Simulation summary

With r2SCAN with HSE06 band edges, we obtain for S-site F (F_S) in Ag₂ZnSiS₄ in Pc (site 2a at 0.82 0.34 0.72, in the growth that favours it most) a defect formation energy with E_F halfway between the VBM and CBM of 1.24 eV.